Sc2Ge3 (space group Immm) by PET-MAD-S 1.6 (machine-learned potential) => bulk modulus 84 GPa
NaRhF6 (space group R-3) by MVS => calculated band gap 0.00 eV
Ca2Ag (space group I4/mcm) by DFT-PBEsol => volume 29.7 Å³ per atom
Ac2Sc4O8IBr (space group I4/mmm) by DFT-PBEsol => hole mass (harmonic mean over directions) 1.431 m_e
Mo3Fe (space group Pm-3n), on the lattice of V3Fe by r²SCAN+rVV10 (remark: doubtful) => density of states within about 0.2 eV of the Fermi level 0.613 states/eV per atom
Ta2InSe2S2 (space group Imm2) by DFT-PBEsol => density of states within about 0.4 eV of the Fermi level 0.430 states/eV per atom
Mn2Nb5 (space group I4/mmm) by SevenNet-0 (machine-learned potential) => shear modulus (Hill average) 24.71 GPa, Young's modulus (Hill average) 70.96 GPa, elastic constant C11 213.1 GPa, elastic constant C12 179.9 GPa, elastic constant C13 172.1 GPa, elastic constant C33 191.1 GPa
Sr2ZrPdO6 (space group Fm-3m) by MACE-MPA-0 (machine-learned potential) => lowest optical phonon at the zone centre (negative if imaginary) -136.6 cm⁻¹
YAgCuCd (space group F-43m) by optPBE-vdW => calculated band gap 0.00 eV
C3I3Sb3 (space group R-3c), at 3 GPa by DD-r²SCANH => calculated band gap 1.41 eV
Ge2Hg2STe3 (space group P4/mmm), on the lattice of Ge2Sn2STe3 by DFT (LDA) => density of states within about 0.2 eV of the Fermi level 0.303 states/eV per atom
Sc6CN2 (space group C2/m) by DFT-PBEsol => density of states within about 0.2 eV of the Fermi level 0.654 states/eV per atom, shear modulus (Hill average) 60.37 GPa, Young's modulus (Hill average) 150.8 GPa, Poisson's ratio (Hill average) 0.249, longitudinal speed of sound in a polycrystal 7.117 km/s, transverse speed of sound in a polycrystal 4.115 km/s
Ba2PtNiS6 (space group Fm-3m), at 2 GPa by DFT-PBEsol => volume 20.0 Å³ per atom
NaBe4As3 (space group R-3m) by DFT-PBEsol => volume 15.8 Å³ per atom
COS (space group R3m), at 8 GPa by HSE06+D3 => calculated band gap 5.11 eV
PbHgZnSe3 (space group P3m1) by DFT-HSE06 => calculated smallest direct gap 1.553 eV
Ti2Pt3 (space group Immm) by PET-MAD-S 1.6 (machine-learned potential) => volume 15.4 Å³ per atom
HfFe4Al8 (space group I4/mmm), at 5 GPa by DFT-r2SCAN => density of states within about 0.4 eV of the Fermi level 0.416 states/eV per atom, spin polarisation near the Fermi level -23.88 %, shear modulus (Hill average) 106.8 GPa, Young's modulus (Hill average) 261.1 GPa, elastic constant C11 346.5 GPa, elastic constant C12 59.20 GPa
Mg4ZnHgAs4 (space group P3m1), -1.5% uniaxial strain along [0001] by DFT-HSE06 => calculated band gap 0.63 eV
Y3O4Br (space group P4/mmm) by BLYP => lowest optical phonon at the zone centre (negative if imaginary) -51.85 cm⁻¹
TiMo2TaS8 (space group P-6m2), +0.8% uniaxial strain along [1-100] by GFN1-xTB (tight binding) (remark: doubtful: it relaxed to a cell whose proportions differ from the given one's by over 8%) => volume 17.5 Å³ per atom
Ga2ScAlO6 (space group C2/m) by DFT-PBEsol (remark: without LO-TO splitting) => top optical phonon 716 cm⁻¹
LaAgO3 (space group Pm-3m) by MS-PBEl => energy of formation -1.48 eV per atom
Ti2WMoSe8 (space group Cm) by DFT-HSE06 (remark: doubtful: it includes the strain energy of another functional's geometry) => energy of formation -0.83 eV per atom